Computed values

Formula & Case & Functional & Remark & Result \\
\hline
Be impurity at the Σ5 (310)[001] symmetric tilt grain boundary in face-centered cubic Cu & one impurity atom per 0.81 nm² & PBEsol & only its sign in r2SCAN was checked against measurements & ΔW$_{sep}$ per solute atom (Rice-Wang), solute at the most stable site of either fracture surface, negative for embrittlement 0.48 eV \\
Si at the Σ17 (530)[001] symmetric tilt boundary in bcc W & one impurity atom per 0.88 nm² & r2SCAN & only its sign was checked against measurements & ΔW$_{sep}$ per solute atom (Rice-Wang), solute at the most stable site of either fracture surface, negative for embrittlement -1.67 eV; change in work of separation per unit area (solute at its most stable site on either fracture surface) -0.30 J/m² \\